Simulation summary

Crystal & System & Method & Remark & Enthalpy relative to the separated reactants at 298 K [kJ/mol] \\
\hline
reactant complex of the gas-phase abstraction Rh(cod)Cp + CH3 → Rh(cyclo[CH2CH2CHCHCH2CHCHCH])Cp + CH4 & doublet; cod: 1,5-cyclooctadiene & PBE0-D3(BJ)//ωB97X-D3(BJ) & not checked against measurements & -6.5 \\
reactant-complex minimum on the gas-phase potential energy surface for the oxidative addition Ru(C6H6) + HI → RuH(C6H6)I & triplet state & PBE0-D3(BJ)//ωB97X-D3(BJ) (ωB97X-V for some structures) & not checked against measurements & -80.3 \\